DFT (PBEsol) predicts that the band of the bend of OH bonded to Si (the lower in wavenumber of 2 such; one mode per cell) at the reacting site after the step O-HfCl3* + H2O → O-HfCl2(OH)* + HCl (earlier: HfCl4 binds at O-H and loses Cl as HCl) on α-cristobalite SiO2(101) with 4.9 single silanols per nm² (1.6 nm² cell) (remark: such values missed their lab check in r2SCAN+rVV10; the product may have lower forms; less sure, as it couples to atoms that were held) has a harmonic frequency ω of 867 1/cm.

HSE06 on r2SCAN geometries gives an O atom (of a hydroxyl; neighbours Ga at 1.85 Å (which has 4 O), Ga at 1.94 Å (5 O); H at 1.008 Å; 1.01 Å from the defect) at interstitial H (charge +1; as a hydroxyl; nearest metals Ga at 2.2 Å, Ga at 2.3 Å, Ga at 2.6 Å, Ga at 2.9 Å and Ga at 2.9 Å) in am-Ga2O3 (remark: such values missed their lab check; a learned potential made the glass; includes a lasting rearrangement of the glass) a NQCC C_Q for ¹⁷O of 4.77 MHz and an asymmetry parameter η of the electric field gradient tensor of 0.60.

DD-r2SCAN gives a P substitutional on N in β-Si3N4 (P6_3/m, no. 176) (on the N site with 3 Si neighbours at a mean 1.74 Å, net spin 0 μB at charge 0 and 1 μB at charge -1) (remark: one charge is never the lowest (negative U); such values missed their lab check) a vertical transition energy for radiative electron capture, initial charge state 0 of 0.09 eV, a vertical electron photoionization energy of the defect in charge state -1 of 3.13 eV, a vertical transition energy for radiative hole capture, initial charge state -1 of 3.82 eV and a vertical photoionization energy for hole emission from charge state 0 of 6.86 eV.

rev-vdW-DF2 predicts that a single Mn adatom on monolayer h-BN (unreacted with the surface) (remark: the same calculation in r2SCAN+rVV10 missed its lab check) has a binding energy relative to the free atom (positive = bound) of 0.16 eV.